Sc3Se8 (R-3) by r2SCAN meta-GGA → volume 25 Å³/atom